Computed values

With r²SCAN+rVV10, we obtain for the reaction NH3(g) + C2H5* → NH2* + C2H6(g) (exchange with a surface group; the molecule's H atom bonds to the surface group's C atom, and the rest of the molecule stays on the surface) at a surface Al atom on (101̄0) face of AlN, otherwise bare (with H bonded to a neighboring N, cell area 1.23 nm²) (remark: charges from the smooth valence density) a Bader charge of the reacting Al atom at the transition state of 2.39 e, a Bader charge of the reacting C atom at the transition state of -0.38 e, a Bader charge of the reacting N atom at the transition state of -1.57 e and a Bader charge of the reacting H atom at the transition state of 0.24 e.